DFT results

We ran r²SCAN + SOC on triclinic NiRh3Ir intermetallic (P-1, no. 2) and found that its Ni orbital moment for magnetization along [0.37 1 −0.14] is 0.050 μ_B, its Ir orbital moment for magnetization along [0.37 1 −0.14] is -0.009 μ_B, its Ni orbital moment for magnetization along [0.53 0.80 1] is 0.056 μ_B and its Ir orbital moment for magnetization along [0.53 0.80 1] is -0.011 μ_B.
We ran r²SCAN + SOC on tetragonal scandium magnesium manganese carbide (Sc2MgMnC) (P4/mmm, no. 123) and found that its Mn orbital moment for magnetization along the c axis is 0.018 μ_B and its orbital moment per Mn atom (M ∥ a) is 0.004 μ_B.
We ran r²SCAN + SOC on tetragonal Mn2Pt9In intermetallic (P4/mmm, no. 123) and found that its Mn orbital moment for magnetization along the c axis is 0.024 μ_B and its orbital moment per Mn atom (M ∥ a) is 0.026 μ_B.
We ran r²SCAN + SOC on orthorhombic CrFe5 intermetallic (Cmmm, no. 65) and found that its orbital moment per Cr atom (M ∥ a) is -0.019 μ_B and its Cr orbital moment for magnetization along the c axis is -0.015 μ_B.
When NbFeIrPt (I-4m2) is calculated with r²SCAN + SOC, the orbital moment per Ir atom (M ∥ a) is 0.036 μ_B and the orbital moment per Pt atom (M ∥ a) is 0.016 μ_B.
We ran r²SCAN + SOC on VCrNi14 (P4/mmm) and found that its Cr orbital moment for magnetization along the c axis is -0.001 μ_B and its orbital moment per Cr atom (M ∥ a) is 0.002 μ_B.
When MoFe2Pt8 (C2/m) is calculated with r²SCAN + SOC, the Mo orbital moment for magnetization along the b axis is -0.048 μ_B, the Fe orbital moment for magnetization along the b axis is 0.072 μ_B, the Mo orbital moment for magnetization along [−0.64 0 1] is -0.048 μ_B and the Fe orbital moment for magnetization along [−0.64 0 1] is 0.063 μ_B.
When cubic MoCrMn4 intermetallic (F-43m, no. 216) is calculated with r²SCAN + SOC, the Cr orbital moment for magnetization along [1 0 −0.21] is -0.026 μ_B, the Mn orbital moment for magnetization along [1 0 −0.21] is 0.013 μ_B and the Mn orbital moment for magnetization along the b axis is 0.008 μ_B.